DFT results

revTPSS run on Ag3 K1 O6 Rb2 in P2/m, No. 10 finished: direction-averaged hole mass m_h (harmonic mean) = 1.659 mₑ
DFT (PBEsol) run on Cd4ZnSe2S2Te in C2 (remark: doubtful) finished: direction-averaged hole mass m_h (harmonic mean) = 0.182 mₑ
DFT (r2SCAN) run on Al1 Ga1 S2 Se1 in Cm, No. 8 finished: direction-averaged hole mass m_h (harmonic mean) = 1.051 mₑ
AM05 run on B2 C2 Ca1 in I4/mcm, No. 140 finished: direction-averaged hole mass m_h (harmonic mean) = 0.496 mₑ
DFT (PBEsol) run on Ba2 Br1 C1 I1 N2 in P1, No. 1 (remark: doubtful: it relaxed to a cell whose proportions differ from the given one's by over 8%) finished: direction-averaged hole mass m_h (harmonic mean) = 1.385 mₑ
rVV10 run on Cl6 Mg1 V2 in C2/m, No. 12, two-dimensional crystal, 1 monolayer (remark: not the ground state; doubtful) finished: direction-averaged hole mass m_h (harmonic mean) = 4.084 mₑ
DFT (r2SCAN) run on Cd6 S1 Se1 Te8 Zn4 in P1, No. 1 finished: direction-averaged hole mass m_h (harmonic mean) = 0.239 mₑ
mTASK run on Al4Si4Te3Se in Pm finished: direction-averaged hole mass m_h (harmonic mean) = 0.474 mₑ
DFT (PBEsol) run on Ca1 Nb1 O4 in P-1, No. 2 (remark: doubtful) finished: direction-averaged hole mass m_h (harmonic mean) = 3.429 mₑ
DFT (LDA) run on Cs1 Ga1 Se2 in C2/c, No. 15 finished: direction-averaged hole mass m_h (harmonic mean) = 1.624 mₑ
DFT (PBEsol) run on Br4 I2 K2 Ti1 in C2/m, No. 12 finished: direction-averaged hole mass m_h (harmonic mean) = 1.044 mₑ, G_VRH = 3.44 GPa, isotropic Young's modulus in the Voigt–Reuss–Hill (VRH) scheme = 9.37 GPa, Poisson's ratio ν_H in the Hill approximation = 0.364, isotropic aggregate V_P = 2.031 km s⁻¹
MS-B86bl run on Pt1 S5 Se1 Sn2 in Cm, No. 8 finished: direction-averaged hole mass m_h (harmonic mean) = 0.746 mₑ
DFT (PBEsol) run on La1 O6 Sc1 Y2 in Cm, No. 8 finished: direction-averaged hole mass m_h (harmonic mean) = 1.078 mₑ
LAK run on Li2 Pb1 S2 Se1 in Cmc2_1, No. 36 finished: direction-averaged hole mass m_h (harmonic mean) = 0.768 mₑ
mBEEF run on Al2 As2 K1 O1 Rb1 in P-1, No. 2 (remark: doubtful) finished: direction-averaged hole mass m_h (harmonic mean) = 0.510 mₑ
TASK run on Ge1 O4 Zr1 in P4/nbm, No. 125 (remark: doubtful) finished: direction-averaged hole mass m_h (harmonic mean) = 2.366 mₑ
DFT (r2SCAN) run on Hg1 S3 Se2 Zn4 in Imm2, No. 44 finished: direction-averaged hole mass m_h (harmonic mean) = 0.328 mₑ
DFT (r2SCAN) run on CuBi3O6 in P2/m (remark: doubtful) finished: direction-averaged hole mass m_h (harmonic mean) = 2.324 mₑ
LAK run on Mg4 S3 Te1 in Cm, No. 8 (remark: doubtful) finished: direction-averaged hole mass m_h (harmonic mean) = 0.641 mₑ
DFT (r2SCAN) run on Hf1 O8 Sn2 V1 in Immm, No. 71 (remark: doubtful) finished: direction-averaged hole mass m_h (harmonic mean) = 4.111 mₑ
HLE16 run on Hf3 S8 Sn1 in P2/m, No. 10, two-dimensional crystal, 2 layers thick finished: direction-averaged hole mass m_h (harmonic mean) = 0.526 mₑ
DFT (r2SCAN) run on Mg8 Nb3 O18 Ta1 in P3, No. 143 (remark: doubtful) finished: direction-averaged hole mass m_h (harmonic mean) = 1.396 mₑ
DFT (LDA) run on Al2 Ba1 S4 in I422, No. 97 (remark: doubtful) finished: direction-averaged hole mass m_h (harmonic mean) = 1.666 mₑ
rVV10 run on Br6 Mg2 Ni1 in C2/m, No. 12, two-dimensional crystal, 2 layers thick finished: direction-averaged hole mass m_h (harmonic mean) = 0.868 mₑ, maximum atom-resolved spin moment = 1.421 Bohr magnetons